Calculated properties

When acetylacetone (enol) adsorbed on amorphous HfO2 with 6.7 OH per nm² (molecular adsorption, coverage 0.84 nm⁻²) is calculated with RPA@PBEsol//r2SCAN+rVV10 (remark: not checked against measurements; one small patch, and a learned potential made the glass), the adsorption energy (negative if bound) is -1.17 eV. We ran r2SCAN+rVV10 on SnCl4 adsorbed on hydroxylated α-Al2O3(0001), with 15.3 bridging OH per nm² (coverage 0.73 per nm², intact) (remark: not checked against measurements; a bond of the surface opens) and found that its adsorption energy (negative if bound) is -1.13 eV. We ran rev-vdW-DF2 on atomic fluorine adsorbed on ruthenium (0001) with iodine preadsorbed at 5.9 atoms/nm² (cell cross-section 1.02 nm^2) (remark: this method missed its lab check on clean surfaces) and found that its adsorption energy (negative if bound) is -4.33 eV and its change in adsorption energy from the clean surface (positive if weaker) is -0.05 eV. When Sc(acac)3 adsorbed on Al/Sc-terminated Al3Sc(111) precovered with 1.5 acac per nm² (2.03 nm² cell, acac: acetylacetonate) is calculated with rev-vdW-DF2 (remark: this method missed its lab check on clean surfaces), the adsorption energy (negative if bound) is -2.43 eV and the change in adsorption energy from the clean surface (positive if weaker) is 0.49 eV.